First-principles data

compound & space group & case & theory & remark & result \\
\hline
Pt3Ti2NiAl9 & R3, #146 & - & WC & - & calculated bandgap 0.0 eV \\
Sb4STe5 & C2/m, #12 & - & N12-SX & - & calculated bandgap 0.3 eV \\
LaCu2GeSi & I4mm, #107 & Bi incorporated on the Si sublattice (BiSi), 1 in 5 & r²SCAN & - & electronic DOS in a window of about ±0.4 eV centered on the Fermi energy 0.243 states/eV per atom \\
NbPd & P4/mmm & (101) surface, 6.9 Å film & GGA-PBEsol & - & work function φ 4.7 eV \\
Pt2Ni4Al5Ga & I4mm, #107 & far pair & LDA & - & electronic DOS in a window of about ±0.4 eV centered on the Fermi energy 0.404 states/eV per atom \\
Sc6Ni3PtCu6 & P-6 & - & PET-OMat-S (machine-learned potential) & - & B0 98 GPa \\
WMo3S3Te5 & Pm, #6 & neutral Mo vacancy (VMo) (site 3 of 3), 24-atom cell, from the pure elements & r2SCAN+rVV10 & - & defect formation energy 4.1 eV \\
NaGeBiTe3 & P3m1, #156 & - & rVV10 & - & electron effective mass m* 0.16 m_e \\
FeAuZn & P4/nmm, #129 & (100) face, 11.8 Å film & GGA-PBEsol & - & surface energy per unit area 1.6 J/m² \\
PbCd3S4 & Cm, #8 & (010) face, 6.3 Å film & HSE & - & surface energy per unit area 0.3 J/m² \\
BaIrNiZn & R3m, #160 & Au incorporated on the Zn sublattice (AuZn), 1 in 8 & HSE & - & substitution energy E_sub 0.3 eV \\
TeO3 & P6322, #182 & neutral O vacancy (VO), 48-atom cell, O-rich & LDA & doubtful: it includes the strain energy of another functional's geometry & defect formation energy 2.2 eV \\
YSc3In2N6 & P2/m, #10 & - & HSE & - & calculated largest energy gap near the Fermi level 1.925 eV; calculated energy gap between occupied and unoccupied states 1.925 eV \\
LuScS2Br2 & - & neutral Lu-on-Sc antisite (LuSc) in a sheet, 36-atom cell & HSE & - & ionization potential 7.4 eV \\
Ag3SeF2 & Immm, #71 & (010) face, 5.2 Å film & TM & doubtful: it includes the strain energy of another functional's geometry & surface energy per unit area 0.4 J/m² \\
Hf5In3 & - & (110) film, about 11 Å thick ({100} on the underlying cubic axes) & HSE & - & electronic DOS in a window of about ±0.2 eV centered on the Fermi energy 0.716 states/eV per atom \\